Relaxed structures from a DFT study of these cases, among others:
- the reaction 1/2 Cl2(g) → Cl(surface) on initially bare Ir(111), after adsorbing 1.3 Cl per nm²
- the reaction Cl(g) → Cl(surface) on initially bare Ir(111), after adsorbing 1.3 Cl per nm²
- the reaction HCl(g) → Cl(surface) + 1/2 H2(g) on initially bare Ir(111), after adsorbing 1.3 Cl per nm²
- the removal of one surface atom as Ir(g) on initially bare Ir(111), after adsorbing 1.3 Cl per nm²
- the removal of one surface atom as Ir(g) on bare Ir(111)
- the reaction 1/2 Cl2(g) → Cl(surface) on initially bare Ir(111), after adsorbing 3.9 Cl per nm²
- the reaction Cl(g) → Cl(surface) on initially bare Ir(111), after adsorbing 3.9 Cl per nm²
- the reaction HCl(g) → Cl(surface) + 1/2 H2(g) on initially bare Ir(111), after adsorbing 3.9 Cl per nm²

They can include metastable forms and reference structures, such as a clean host or a free molecule. Learned potentials proposed many of the starting structures, and made any amorphous part.

The surface at one coverage (ClIr60), relaxed in r2SCAN+rVV10 with the first 24 atoms held:
61
Lattice="9.3909 0 0 -4.6954 8.1327 0 0 0 28" pbc="T T F"
Ir 3.13 0 2
Ir 7.826 0 2
Ir 0.783 1.356 2
Ir 5.478 1.356 2
Ir -1.565 2.711 2
Ir 3.13 2.711 2
Ir 0.783 4.066 2
Ir 5.478 4.066 2
Ir -1.565 5.422 2
Ir 3.13 5.422 2
Ir -3.913 6.777 2
Ir 0.783 6.777 2
Ir 1.565 0 4.213
Ir 6.261 0 4.213
Ir -0.783 1.356 4.213
Ir 3.913 1.356 4.213
Ir 1.565 2.711 4.213
Ir 6.261 2.711 4.213
Ir -0.783 4.066 4.213
Ir 3.913 4.066 4.213
Ir -3.13 5.422 4.213
Ir 1.565 5.422 4.213
Ir -0.783 6.777 4.213
Ir 3.913 6.777 4.213
Ir 0 0 6.417
Ir 2.347 1.353 6.42
Ir 7.046 1.356 6.42
Ir 0.007 2.711 6.407
Ir 4.695 2.711 6.412
Ir -2.345 4.066 6.42
Ir 2.347 4.069 6.42
Ir 0 5.421 6.417
Ir 4.694 5.423 6.42
Ir -2.351 6.772 6.407
Ir 2.344 6.783 6.407
Ir -0.002 8.131 6.42
Ir 0.781 1.359 8.618
Ir 5.478 1.357 8.623
Ir 3.131 2.711 8.623
Ir 0.781 4.064 8.618
Ir 5.478 4.066 8.623
Ir -1.566 5.425 8.618
Ir -3.909 6.778 8.618
Ir 0.786 6.777 8.618
Ir 3.129 8.13 8.618
Ir 3.14 0.017 8.661
Ir 7.807 2.711 8.662
Ir 3.14 5.405 8.662
Ir 1.548 0 10.797
Ir -0.773 1.341 10.797
Ir 3.888 1.312 10.814
Ir 1.526 2.712 10.784
Ir 6.311 2.712 10.815
Ir -0.773 4.082 10.797
Ir 3.888 4.11 10.815
Ir 1.548 5.423 10.797
Ir -3.11 5.456 10.785
Ir -0.774 6.763 10.797
Ir 3.921 6.793 10.797
Ir 1.585 8.099 10.784
Cl 4.698 2.714 12.703

The surface at one coverage (Cl3Ir60), relaxed in r2SCAN+rVV10 with the first 24 atoms held:
63
Lattice="9.3909 0 0 -4.6954 8.1327 0 0 0 28" pbc="T T F"
Ir 3.13 0 2
Ir 7.826 0 2
Ir 0.783 1.356 2
Ir 5.478 1.356 2
Ir -1.565 2.711 2
Ir 3.13 2.711 2
Ir 0.783 4.066 2
Ir 5.478 4.066 2
Ir -1.565 5.422 2
Ir 3.13 5.422 2
Ir -3.913 6.777 2
Ir 0.783 6.777 2
Ir 1.565 0 4.213
Ir 6.261 0 4.213
Ir -0.783 1.356 4.213
Ir 3.913 1.356 4.213
Ir 1.565 2.711 4.213
Ir 6.261 2.711 4.213
Ir -0.783 4.066 4.213
Ir 3.913 4.066 4.213
Ir -3.13 5.422 4.213
Ir 1.565 5.422 4.213
Ir -0.783 6.777 4.213
Ir 3.913 6.777 4.213
Ir 0 -0.001 6.423
Ir 4.697 0.002 6.421
Ir 2.349 1.357 6.421
Ir 7.04 1.355 6.421
Ir -0.005 2.71 6.398
Ir 4.695 2.711 6.399
Ir 2.348 4.063 6.421
Ir 7.04 4.066 6.421
Ir 0 5.421 6.423
Ir 4.697 5.419 6.421
Ir -2.345 6.782 6.398
Ir 2.35 6.772 6.397
Ir 7.835 0.016 8.644
Ir 0.792 1.34 8.644
Ir 5.487 1.341 8.638
Ir -1.558 2.711 8.601
Ir 3.113 2.711 8.639
Ir 0.792 4.082 8.644
Ir 5.486 4.081 8.638
Ir -1.557 5.406 8.644
Ir 3.127 5.428 8.601
Ir 0.765 6.778 8.644
Ir 5.46 6.777 8.644
Ir -1.568 8.127 8.602
Ir 1.569 0.022 10.794
Ir 6.23 0.054 10.812
Ir 8.589 1.347 10.795
Ir 3.926 1.378 10.783
Ir 1.627 2.712 10.813
Ir 6.235 2.712 10.782
Ir 3.927 4.045 10.782
Ir -0.802 4.075 10.795
Ir 1.568 5.401 10.795
Ir 6.23 5.368 10.814
Ir -0.766 6.791 10.795
Ir 3.93 6.765 10.795
Cl -0.031 2.712 12.731
Cl -2.332 6.804 12.731
Cl 2.365 6.75 12.732

The surface at one coverage (Cl4Ir60), relaxed in r2SCAN+rVV10 with the first 24 atoms held:
64
Lattice="9.3909 0 0 -4.6954 8.1327 0 0 0 28" pbc="T T F"
Ir 3.13 0 2
Ir 7.826 0 2
Ir 0.783 1.356 2
Ir 5.478 1.356 2
Ir -1.565 2.711 2
Ir 3.13 2.711 2
Ir 0.783 4.066 2
Ir 5.478 4.066 2
Ir -1.565 5.422 2
Ir 3.13 5.422 2
Ir -3.913 6.777 2
Ir 0.783 6.777 2
Ir 1.565 0 4.213
Ir 6.261 0 4.213
Ir -0.783 1.356 4.213
Ir 3.913 1.356 4.213
Ir 1.565 2.711 4.213
Ir 6.261 2.711 4.213
Ir -0.783 4.066 4.213
Ir 3.913 4.066 4.213
Ir -3.13 5.422 4.213
Ir 1.565 5.422 4.213
Ir -0.783 6.777 4.213
Ir 3.913 6.777 4.213
Ir 4.695 0 6.396
Ir 2.347 1.355 6.422
Ir 7.042 1.355 6.421
Ir 0 2.71 6.421
Ir 4.695 2.71 6.422
Ir -2.348 4.066 6.396
Ir 2.347 4.066 6.396
Ir -0.001 5.421 6.422
Ir 4.695 5.421 6.421
Ir -2.348 6.777 6.421
Ir 2.347 6.777 6.422
Ir -4.696 8.132 6.396
Ir 3.114 0 8.633
Ir 7.808 0.001 8.632
Ir 0.791 1.371 8.632
Ir 5.487 1.37 8.633
Ir -1.557 2.696 8.632
Ir 3.139 2.696 8.633
Ir 0.766 4.066 8.633
Ir 5.461 4.067 8.632
Ir -1.556 5.437 8.632
Ir 3.139 5.437 8.633
Ir -3.904 6.763 8.631
Ir 0.791 6.763 8.633
Ir 1.585 0 10.793
Ir 6.282 0.001 10.792
Ir -0.792 1.373 10.792
Ir 3.902 1.374 10.793
Ir 1.554 2.693 10.794
Ir 6.251 2.694 10.794
Ir -0.763 4.067 10.793
Ir 3.934 4.067 10.792
Ir -3.14 5.44 10.792
Ir 1.555 5.441 10.793
Ir -0.794 6.759 10.794
Ir 3.904 6.76 10.794
Cl 4.696 -0.001 12.741
Cl -2.343 4.057 12.745
Cl 2.347 4.065 12.741
Cl -4.693 8.128 12.746

The surface at one coverage (Cl6Ir60), relaxed in r2SCAN+rVV10 with the first 24 atoms held:
66
Lattice="9.3909 0 0 -4.6954 8.1327 0 0 0 28" pbc="T T F"
Ir 3.13 0 2
Ir 7.826 0 2
Ir 0.783 1.356 2
Ir 5.478 1.356 2
Ir -1.565 2.711 2
Ir 3.13 2.711 2
Ir 0.783 4.066 2
Ir 5.478 4.066 2
Ir -1.565 5.422 2
Ir 3.13 5.422 2
Ir -3.913 6.777 2
Ir 0.783 6.777 2
Ir 1.565 0 4.213
Ir 6.261 0 4.213
Ir -0.783 1.356 4.213
Ir 3.913 1.356 4.213
Ir 1.565 2.711 4.213
Ir 6.261 2.711 4.213
Ir -0.783 4.066 4.213
Ir 3.913 4.066 4.213
Ir -3.13 5.422 4.213
Ir 1.565 5.422 4.213
Ir -0.783 6.777 4.213
Ir 3.913 6.777 4.213
Ir 0.005 0 6.418
Ir 4.695 0 6.395
Ir 2.345 1.351 6.418
Ir 7.041 1.36 6.418
Ir 0 2.711 6.395
Ir 4.7 2.711 6.418
Ir 2.345 4.071 6.418
Ir 7.04 4.062 6.418
Ir 0.005 5.422 6.418
Ir 4.695 5.422 6.395
Ir -2.35 6.782 6.418
Ir 2.345 6.772 6.418
Ir 3.126 0 8.618
Ir 0.785 1.352 8.618
Ir 5.481 1.36 8.617
Ir 7.822 2.711 8.618
Ir 0.785 4.071 8.617
Ir 5.48 4.063 8.618
Ir 3.126 5.422 8.618
Ir -3.91 6.782 8.617
Ir 0.785 6.774 8.618
Ir 7.825 -0.001 8.687
Ir 3.13 2.71 8.687
Ir -1.566 5.421 8.687
Ir 6.282 0.001 10.789
Ir 8.597 1.337 10.789
Ir 3.902 1.375 10.789
Ir 1.587 2.712 10.789
Ir 3.902 4.048 10.789
Ir -0.793 4.086 10.789
Ir -3.109 5.422 10.789
Ir -0.794 6.758 10.789
Ir 3.902 6.797 10.789
Ir 1.566 0.001 10.858
Ir 6.261 2.712 10.858
Ir 1.565 5.423 10.858
Cl 4.696 0 12.649
Cl 0 2.711 12.649
Cl 4.696 5.422 12.649
Cl 1.565 -0.001 13.174
Cl 6.26 2.711 13.174
Cl 1.565 5.421 13.174

The surface at one coverage (Cl9Ir60), relaxed in r2SCAN+rVV10 with the first 24 atoms held:
69
Lattice="9.3909 0 0 -4.6954 8.1327 0 0 0 28" pbc="T T F"
Ir 3.13 0 2
Ir 7.826 0 2
Ir 0.783 1.356 2
Ir 5.478 1.356 2
Ir -1.565 2.711 2
Ir 3.13 2.711 2
Ir 0.783 4.066 2
Ir 5.478 4.066 2
Ir -1.565 5.422 2
Ir 3.13 5.422 2
Ir -3.913 6.777 2
Ir 0.783 6.777 2
Ir 1.565 0 4.213
Ir 6.261 0 4.213
Ir -0.783 1.356 4.213
Ir 3.913 1.356 4.213
Ir 1.565 2.711 4.213
Ir 6.261 2.711 4.213
Ir -0.783 4.066 4.213
Ir 3.913 4.066 4.213
Ir -3.13 5.422 4.213
Ir 1.565 5.422 4.213
Ir -0.783 6.777 4.213
Ir 3.913 6.777 4.213
Ir 4.688 0.01 6.407
Ir 2.348 1.359 6.409
Ir 7.053 1.352 6.4
Ir 0.011 2.71 6.402
Ir 4.701 2.71 6.411
Ir -2.338 4.069 6.4
Ir 2.348 4.062 6.409
Ir 0 5.424 6.408
Ir 4.689 5.411 6.407
Ir -2.353 6.784 6.409
Ir 2.342 6.77 6.409
Ir 4.696 8.129 6.408
Ir 0.801 1.377 8.618
Ir 3.103 2.711 8.627
Ir 7.817 2.711 8.588
Ir 0.801 4.045 8.617
Ir 3.136 5.437 8.634
Ir -1.559 8.118 8.635
Ir 5.471 1.366 8.651
Ir 5.47 4.055 8.65
Ir -1.562 5.431 8.663
Ir 0.776 6.786 8.662
Ir 5.472 6.767 8.662
Ir 3.133 8.123 8.663
Ir 1.577 0.023 10.743
Ir -0.766 1.386 10.716
Ir -0.766 4.036 10.716
Ir 1.577 5.399 10.743
Ir 6.266 0.029 10.847
Ir 3.879 1.363 10.761
Ir 6.218 2.71 10.817
Ir 3.879 4.058 10.761
Ir 6.265 5.391 10.847
Ir -0.756 6.734 10.85
Ir 3.94 6.82 10.851
Cl 2.432 1.101 12.627
Cl 2.432 4.321 12.626
Cl -0.588 2.711 12.718
Cl -0.521 6.455 13.103
Cl 4.174 7.101 13.104
Cl 6.267 0.416 13.19
Cl 6.268 5.006 13.19
Ir 6.427 2.711 13.366
Cl 4.415 2.711 14.363
Cl 7.495 2.712 15.447

The surface at one coverage (Cl12Ir60, net moment 0.5 μB), relaxed in r2SCAN+rVV10 with the first 24 atoms held:
72
Lattice="9.3909 0 0 -4.6954 8.1327 0 0 0 28" pbc="T T F"
Ir 3.13 0 2
Ir 7.826 0 2
Ir 0.783 1.356 2
Ir 5.478 1.356 2
Ir -1.565 2.711 2
Ir 3.13 2.711 2
Ir 0.783 4.066 2
Ir 5.478 4.066 2
Ir -1.565 5.422 2
Ir 3.13 5.422 2
Ir -3.913 6.777 2
Ir 0.783 6.777 2
Ir 1.565 0 4.213
Ir 6.261 0 4.213
Ir -0.783 1.356 4.213
Ir 3.913 1.356 4.213
Ir 1.565 2.711 4.213
Ir 6.261 2.711 4.213
Ir -0.783 4.066 4.213
Ir 3.913 4.066 4.213
Ir -3.13 5.422 4.213
Ir 1.565 5.422 4.213
Ir -0.783 6.777 4.213
Ir 3.913 6.777 4.213
Ir 4.697 0.002 6.412
Ir 2.338 1.344 6.407
Ir 7.049 1.359 6.411
Ir -0.007 2.709 6.408
Ir 4.693 2.707 6.413
Ir -2.356 4.081 6.402
Ir 2.341 4.062 6.411
Ir 0.013 5.424 6.393
Ir 4.692 5.426 6.404
Ir -2.345 6.778 6.411
Ir 2.356 6.772 6.417
Ir -4.693 8.129 6.415
Ir 3.086 0.011 8.643
Ir 5.484 1.344 8.573
Ir -1.564 2.714 8.635
Ir 3.117 2.702 8.642
Ir 5.476 4.08 8.609
Ir 3.139 5.441 8.635
Ir -1.56 5.451 8.644
Ir -3.914 6.791 8.624
Ir 0.782 1.331 8.653
Ir 0.786 4.064 8.664
Ir 0.79 6.771 8.662
Ir 3.164 8.09 8.652
Ir 6.243 0.005 10.737
Ir 8.622 1.327 10.74
Ir 3.941 1.379 10.728
Ir 3.927 4.095 10.742
Ir 6.256 5.415 10.71
Ir 1.588 2.71 10.793
Ir 6.277 2.691 10.755
Ir -0.786 4.036 10.82
Ir 1.526 5.444 10.807
Ir -0.851 6.803 10.789
Cl 4.894 5.22 12.611
Cl 5.554 1.431 12.713
Cl 8.866 0.466 12.888
Cl -1.372 7.186 13.047
Cl 2.033 2.463 13.07
Cl 1.735 5.798 13.113
Cl -1.114 3.857 13.161
Ir 0.112 2.161 14.358
Ir -0.254 5.676 14.414
Cl 1.283 0.667 15.615
Cl 7.611 1.883 15.597
Cl 0.751 3.982 15.732
Cl -2.128 5.512 15.697
Cl 0.61 7.359 15.677
